Simulation summary

[HSE06+D3(BJ)] Cl on S's site with added H near the interface of amorphous HfO2 on monolayer MoS2, 1L-MoS₂ side of interface 1, defect-interface separation 1.3 Å (remark: one site in one model; includes a wider rearrangement of the stack; a broken-symmetry spin state; its depth differs with its charge; not checked against measurements): H binding energy at fixed charge state q = -2 (free-atom reference, positive = bound) = 1.74 eV
[transition-state theory on r²SCAN+rVV10] clean Si₀.₅Ge₀.₅(100)-p(2×2) with buckled dimers, reaction PH2(tBu) → PH2* + tBu* (PH2(tBu) = (tert-butyl)phosphine), surface cell area 1.22 nm², p = 10 Pa (remark: this method missed its lab check on sticking probabilities; a by-product's leaving isn't counted; a lower path may exist; one random arrangement of the alloy; with estimated vibrations): base-10 logarithm of the per-site net rate in s⁻¹ at 150 °C, assuming no competing reactions = -18.3, base-10 logarithm of the per-site net rate in s⁻¹ at 250 °C, assuming no competing reactions = -12.4, base-10 logarithm of the per-site net rate in s⁻¹ at 350 °C, assuming no competing reactions = -8.5, base-10 logarithm of the per-site net rate in s⁻¹ at 450 °C, assuming no competing reactions = -6.7
[rev-vdW-DF2] C on S's site in free-standing monolayer PdS2 (pentagonal) (remark: such values missed their lab check): (0/1-) thermodynamic transition level above the valence band edge = 1.65 eV, (0/1-) thermodynamic transition level below the conduction band edge = -0.35 eV, ε(0/-1) vs. vacuum = -4.13 eV
[PBE0-D3(BJ) on r²SCAN+rVV10 geometries] amorphous phase of SiO₂, reaction Si-O + H2S → Si-SH + H-O of one molecule with one Si-O bond, at a typical Si–O–Si linkage of 128°, breaking bond 1.62 Å, target Si bonded to 4 O, leaving O to 2 Si (remark: the same calculation in r2SCAN+rVV10 missed its lab check on reaction energies; a learned potential made the glass): energy of the product minus that of the free molecule plus the empty glass = 1.30 eV